First-principles data

At the hybrid DFT (HSE06) level, the (0 0 1) surface of Sr2CuP2O8 [C2/m, #12] (film thickness 12.6 Å) (remark: not the ground state) shows a calculated band gap of 3.67 eV. According to HSEsol, the (0 1 0) surface of ScBiSe3 [P21/m, #11] (film thickness 5.9 Å) has a calculated band gap of 1.34 eV. According to hybrid DFT (HSE06), a (11-20) film of In4P3As (about 10 Å thick ({110} on the underlying cubic axes)) has a calculated band gap of 1.59 eV. According to hybrid DFT (HSE06), K3AuBr2 [Immm] has a calculated band gap of 3.81 eV. According to DFT (PBEsol), a slab model of the (010) surface of Nb2C (niobium subcarbide) (≈8 Å thick, Nb → V substitution at the outermost Nb sites) has a calculated band gap of 0.00 eV. At the HISS level, the (100) surface of Ti6C2N [P42/mnm] (7.4 Å film) shows a calculated band gap of 0.00 eV. According to r2SCAN+rVV10, the (100) surface of CoSi [Pnma] (7.9 Å film) has a calculated band gap of 0.00 eV. According to DFT (LDA), Mo2As2P [Imm2, #44] has a calculated band gap of 0.00 eV.